First-principles data

formula  theory  remark  thermochemical threshold Eth(0 K) [eV]
gas-phase ion-pair formation e⁻ + SeCl(NMe2) → Se(NMe2)⁺ + Cl⁻ + e⁻  r2SCAN-D4//ωB97X-D3(BJ)  not checked against measurements  6.78
the gas-phase dissociative ionization e⁻ + GeH2Me2 → GeHMe2⁺ + H + 2 e⁻  CCSD(T)//ωB97X-D3(BJ)  not checked against measurements  10.43
gas-phase ion-pair formation e⁻ + Hf(OEt)2 → Hf(OEt)⁺ + OEt⁻ + e⁻  PBE0-D3(BJ)//ωB97X-D3(BJ)  not checked against measurements  9.54
the gas-phase ion-pair formation e⁻ + SiOCl → SiCl⁺ + O⁻ + e⁻  B2GP-PLYP-D3(BJ)//ωB97X-D3(BJ)  not checked against measurements  11.50
F-loss channel forming SeH⁻ in DEA to gaseous SeHF  B2GP-PLYP-D3(BJ)//ωB97X-D3(BJ)  not checked against measurements  1.13
gas-phase dissociative electron attachment e⁻ + SiMeCl → SiMe + Cl⁻  B2GP-PLYP-D3(BJ)//ωB97X-D3(BJ)  not checked against measurements  0.97
gas-phase dissociative ionization e⁻ + TaCl5(NHMe2) → TaCl4(NHMe2)⁺ + Cl + 2 e⁻  ωB97M-V//ωB97X-D3(BJ)  not checked against measurements  10.28
gas-phase dissociative ionization e⁻ + Sb(iPr)Cl2 → SbCl2 + iPr⁺ + 2 e⁻  B2GP-PLYP-D3(BJ)//ωB97X-D3(BJ)  not checked against measurements  9.61
the gas-phase dissociative ionization e⁻ + MoO(NH2)2 → MoO(NH2)⁺ + NH2 + 2 e⁻  CCSD(T)//ωB97X-D3(BJ)  not checked against measurements; some of this molecule's thresholds have a large triples correction; a ground state's spin is unsure  11.39
the gas-phase dissociative electron attachment e⁻ + AlBr3(C2H4) → AlBr2(C2H4) + Br⁻  ωB97M-V//ωB97X-D3(BJ)  not checked against measurements  0.42
gas-phase dissociative ionization e⁻ + GaH(OMe) → Ga(OMe) + H⁺ + 2 e⁻  CCSD(T)//ωB97X-D3(BJ)  not checked against measurements  14.62
dissociative (e,2e) reaction of gas-phase MoHF leading to neutral MoF and the H⁺ ion  B2GP-PLYP-D3(BJ)//ωB97X-D3(BJ)  not checked against measurements  16.10